DFT results

Q: What does DFT-r2SCAN give for a pair made of substitutional Si on the Ga site and a Ga vacancy (Si_Ga–V_Ga) in wurtzite GaN (net spin 2 μB at charge 0 and 1 μB at charge -1) (remark: the spin is unsure; this method missed its lab check)?
A: The acceptor ionization energy (0/−) is 1.01 eV and the trap depth Ec − Et (0/−) is 1.35 eV.

Q: What does HSE06 ΔSCF give for an O atom (bonded to 1 H at 0.96 Å and 3 Ga at 1.95 to 2.22 Å; bonded to the added H; 3.2 Å into the β-Ga2O3 from the interface) at interstitial H (charge +1; 4.0 Å into the β-Ga2O3 from the interface) in a stack of amorphous Al2O3 on β-Ga2O3(-201) (remark: atoms' shifts narrowly missed their lab check; one small model of the interface; the glass has partly ordered)?
A: The ΔBE of the O 1s level relative to the mean β-Ga2O3 line without the defect is 2.33 eV.

Q: What does PBEsol ΔSCF on r2SCAN+rVV10 geometries give for an F atom (bonded to B; one of 2 alike) of intact adsorbed BF3 on fluorinated m-HfO2(-111) slab with 18.3 F atoms per nm² of surface (coverage 0.76 per nm²) (remark: not checked against measurements; the surface is metastable, as it has a lower form; a bond of the surface opens)?
A: The F 1s BE shift (reference: F attached to B in BF3 vapor) is -2.10 eV.

Task: estimate the PBEsol ΔSCF on r2SCAN+rVV10 geometries result for a Cl atom (in Cl2HSi; bonded to Si; one of 2 alike) of reacted SiHCl3 (split into Cl2HSi (on O) and Cl (on Al)) on a-Al2O3 with F coverage of 7.2 nm⁻² (coverage 0.90 per nm²) (remark: its lab check passed, but had no case like this; one small patch, and a learned potential made the glass; the surface is metastable, as it has a lower form; other products may be lower).
Answer: BE(Cl 2p3/2) relative to E_vac of the surface prior to adsorption (single-line experimental calibration) 206.08 eV

Q: What does transition-state theory on PBEsol give for a single Ni adatom on Pd(111) (remark: the same calculation in r2SCAN+rVV10 missed its lab check on barriers)?
A: The site-to-site jump frequency per path along the easiest direction at 25 °C is 9.3e+09 s⁻¹, the site-to-site jump frequency per path along the easiest direction at 100 °C is 2.9e+10 s⁻¹ and the site-to-site jump frequency per path along the easiest direction at 250 °C is 1.1e+11 s⁻¹.

Task: estimate the optB88-vdW//rev-vdW-DF2 result for the reaction SiH2Cl2* → SiH2Cl* + Cl* on Si-terminated MnP-type RhSi(011) (axes b < a < c) precovered with 4.4 CH2CHCH2 per nm² (1.58 nm² cell) (remark: not checked against measurements; the layer rearranges into a higher form than its reference, and a lower one may exist).
Answer: reaction energy for separately adsorbed reactants and products 0.05 eV

Task: estimate the HISS result for an O interstitial near the Al2O3/GaN(0001) interface (0.0 Å into the GaN from interface 2, the N face, (000-1), of GaN against Al2O3, bonded to 3 Ga at charge +2, bonded to 3 Al at charge -2, Fermi level at the VBM of GaN, against O2 molecules) (remark: one site in one model; not checked against measurements).
Answer: E_form(q = 0) 0.50 eV

Task: estimate the rev-vdW-DF2 result for the fragmentation of surface-bound Al(CH3)3 into Al(CH3)2 and CH3 adsorbates on Al-terminated Al3Ta(110) after preadsorption of 5.7 × 10¹⁴ I atoms/cm² (1.4 nm² cell) (remark: this method missed its lab check on clean surfaces' barriers; only an estimate, as no saddle converged; it binds differently on the clean surface; the clean surface's value is doubtful).
Answer: transition-state destabilisation relative to the clean surface, both energies referenced to the gas (positive = less stable) 0.60 eV

Q: What does r2SCAN with HSE06 band edges give for substitutional Pt on the In site (Pt_In) in wurtzite InN (space group P6_3mc) (with chemical potentials relative to the elements of -1.88 eV for Pt and 0 eV for In) (remark: an unsure finite-size correction; a lower state may be missing; not checked against measurements)?
A: The energy of formation for net charge +3 with the electron chemical potential at the VBM is 3.97 eV, the energy of formation for net charge +2 with the electron chemical potential at the VBM is 4.36 eV and the defect formation enthalpy with the Fermi energy at midgap is 4.99 eV.

Q: What does DD-PBE0 give for interstitial H in amorphous In-Ga-Zn oxide (In:Ga:Zn = 5:1:3) (168-atom sample no. 2, Fermi level at the conduction band minimum, against ½H2) (remark: a learned potential made the glass; the activation energy is too high, to judge by measurements)?
A: The sum of the lowest formation energy and the long-range migration barrier, charge +1 is 0.22 eV.

Q: What does r2SCAN on HSE06 geometries give for substitutional Pt on the Ti site (Pt_Ti) in rutile TiO2 (charge -1, spin 1/2, about D2h symmetry, nucleus: Pt with 6 O at 2.02 to 2.08 Å, part of the defect and with the most spin) (remark: transition-metal guests' couplings missed their lab check; the orbital term is left out, and may be large; in a test radical the isotropic part was over 25% off the all-electron value)?
A: The axial component (A∥ − A_iso)/2 of the ¹⁹⁵Pt hyperfine tensor is 148 MHz.

Q: What does r2SCAN+rVV10 give for wurtzite AlN co-doped with Zn (16.7% of cation sites) and Si (16.7% of cation sites) ((0001) film at +2% biaxial strain, one quasi-random Al32Zn8Si8N48 cell, uniform polarization reversal through the layered hexagonal structure)?
A: The average anion displacement relative to the cations is 1.142 Å and the effective anion charge averaged over the switching path is -3.02 e.

Q: What does DFT-r2SCAN give for an O atom (bonded to 1 In and 2 Ga; 3.31 Å from the defect) at an O vacancy holding one H (charge +1; as H on metal; the missing O was bonded to 1 In and 2 Ga; nearest metals Ga at 1.7 Å, In at 2.2 Å, Ga at 2.8 Å, Ga at 3.0 Å and Ga at 3.3 Å) in amorphous indium gallium oxide with an atomic In:Ga ratio of 1:5 (remark: not checked against measurements; a learned potential made the glass; includes a lasting rearrangement of the glass; without the cell's charged background, about 0.2 eV higher per unit of positive charge; with the core hole its sign may differ)?
A: The initial-state O 1s core-level binding energy shift relative to the O average in the defect-free film is 0.47 eV and the defect-induced initial-state shift in the O 1s binding energy of the same atom is 0.16 eV.

Task: estimate the r2SCAN+rVV10 result for the band of the twist of CH2 bonded to two C (mixed with the wag of CH2 bonded to two C; the higher in wavenumber of 2 such; one mode per cell) at the reacting site after the step Ru(chd)(CO)3 → Ru(chd)(CO)2* + CO (chd = 1,3-cyclohexadiene) on hydroxylated (101) face of α-cristobalite SiO2 with 4.9 OH nm⁻² present as single silanols (1.6 nm² cell) (remark: not checked against measurements; the product may have lower forms).
Answer: per-cell infrared absorption intensity for light polarized normal to the surface 0.0 km/mol

Task: estimate the rev-vdW-DF2 result for the Br_Ni defect at a site 5.2 Å under the (100) surface of ferromagnetically ordered Ni (remark: this method missed its lab check on pure metals).
Answer: E_sub (Br from HBr(g) − ½ H2(g), Ni to FM bulk Ni) 2.56 eV

Task: estimate the harmonic transition-state theory on optB88-vdW//rev-vdW-DF2 result for CH3CH2I* → C2H5* + I* on Mo(110) precovered with 10.7 O/nm² (1.12 nm² cell) (remark: the same calculation in rev-vdW-DF2 missed its lab check on clean surfaces' barriers; the layer has a lower arrangement that the search missed; the barrier may be too high, as the path starts above the reactants' lowest state; the layer rearranges into a higher form than its reference, and a lower one may exist).
Answer: decadic logarithm of the forward rate coefficient in s⁻¹ at 200 °C 4.0, decadic logarithm of the forward rate coefficient in s⁻¹ at 300 °C 5.6, decadic logarithm of the forward rate coefficient in s⁻¹ at 400 °C 6.8 and 300 °C reverse rate constant per site at unit coverages, log10(k/s⁻¹) -5.2

Task: estimate the r2SCAN+rVV10 result for substitutional Ge on the Se site (Ge_Se) in orthorhombic Sb2Se3 (space group Pnma) (on the 4c site with 3 Sb neighbours at a mean 2.87 Å).
Answer: Bader charge on Ge for defect charge state q = +4 0.65 e, Bader charge on Ge for defect charge state q = +2 0.39 e, Bader charge on Ge for defect charge state q = 0 0.10 e and Bader charge on Ge for defect charge state q = -2 -0.27 e

Q: What does DFT-r2SCAN give for Ta at a Σ = 13 (510)[001] symmetric tilt GB in face-centred cubic Cu (substituting on the most open Cu site, one solute atom per 0.98 nm²) (remark: this method missed its lab check)?
A: The energy of the segregated solute minus that of the solute on a substitutional site in bulk Cu is -1.10 eV.

Task: estimate the harmonic transition-state theory on r2SCAN+rVV10//rev-vdW-DF2 result for the loss of one O atom from adsorbed CHCCHCCHO to the Rh(100) surface, leaving CHCCHCCH* and O* (remark: the same calculation in rev-vdW-DF2 missed its lab check on barriers).
Answer: decadic logarithm of the forward rate coefficient in s⁻¹ at 200 °C 0.5, decadic logarithm of the forward rate coefficient in s⁻¹ at 300 °C 2.7, decadic logarithm of the forward rate coefficient in s⁻¹ at 400 °C 4.3 and 300 °C reverse rate constant per site at unit coverages, log10(k/s⁻¹) 3.2

Task: estimate the r2SCAN with HSE06 band edges result for substitutional Cd on the Ca site (Cd_Ca) in CaF2 (space group Fm-3m) (remark: a further charge may be stable).
Answer: highest thermodynamically stable charge state 0.00 e and minimum stable charge state -2 e

Q: What does transition-state theory on r2SCAN+rVV10 give for the reaction Hf-O + NH3 → Hf-NH2 + H-O of one molecule with one Hf-O bond in amorphous HfAl2O5 (at one 1.96 Å bond picked for a low product, with the attacked Hf bonded to 6 O, and the leaving O to 2 Hf at an angle of 139° to the bond) (remark: not checked against measurements; a learned potential made the glass; other bonds change too; the search is unsure in glasses with a metal; includes the molecule's move from another atom, where it may react more easily; leaves out any barrier to the bond's final parting; no tunnelling or back reaction)?
A: The decadic logarithm of the rate coefficient in s⁻¹ for a molecule in the site neighbouring the bond at 400 °C is 6.3 and the decadic logarithm of the rate coefficient in s⁻¹ for a molecule in the site neighbouring the bond at 900 °C is 9.2.

Task: estimate the RPBE//rev-vdW-DF2 result for the elementary step Hf(CH3O)(CH3)(ad) → Hf(CH3)(ad) + CH3O(ad) on HfSi(210) terminated by Si atoms (axis order b < c < a).
Answer: transition-state energy relative to the adsorbed reactant 1.46 eV

Task: estimate the DFT-r2SCAN result for Ta on the Al site at the coincidence interface between NiAl(110) and O-terminated α-quartz SiO2(0001) (one solute atom per 1.74 nm², matched at 15:8 surface cells, rotated by 30°, SiO2 strained by 2.9% and 0.8%) (remark: not checked against measurements; an idealized interface, with no sites tried inside the SiO2; the partner has distorted; the fracture surfaces are metastable; the conductor would break within itself first; the bare oxygen-rich face may have a lower form).
Answer: free-surface segregation energy (substitutional, bulk NiAl reference, solute on the NiAl fracture face, negative = binding) -0.25 eV

Task: estimate the DFT-HSE06 result for a pair made of substitutional Ta on the Zr site and substitutional Y on the Zr site (Ta_Zr–Y_Zr) in monoclinic ZrO2 (in its lowest form at each charge) (remark: not checked against measurements).
Answer: lowest eigenvalue of the elastic dipole tensor in charge state 0 (positive for lattice expansion) 0.6 eV, intermediate eigenvalue of the elastic dipole tensor in charge state 0 (positive for lattice expansion) 3.2 eV and P1 in the 0 charge state (elastic dipole principal values ordered P1 ≥ P2 ≥ P3, positive for dilatation of the crystal) 5.7 eV